Computed values

PET-OMat-S+D3(BJ) (machine-learned potential) gives Cd3Hg2Zn2Te7 (R3m) an energy of formation of -0.27 eV/atom.
PBE gives VCrPt4 (C2/m) (remark: not the ground state) an energy of formation of -0.38 eV/atom.
PBE gives SnGeO4 (C2) (remark: doubtful: it includes the strain energy of another functional's geometry) an energy of formation of -1.44 eV/atom.
PET-OMat-S (machine-learned potential) predicts that NiPdCo (P-3m1) has an energy of formation of 0.09 eV/atom.